DFT results

formula & functional & remark & Δ$_{r}$E for separately adsorbed species [eV] \\
\hline
CH$_{3}$NC(CH$_{3}$)NCH$_{2}$(ads) → CH$_{3}$NC(CH$_{3}$)NCH(ads) + H(ads) on the Ru(0001) surface & rev-vdW-DF2 & not checked against measurements & -0.17 \\
the reaction (CH3)3CNH2* → (CH3)3CNH* + H* on Mo(111) & rev-vdW-DF2 & not checked against measurements & -0.78 \\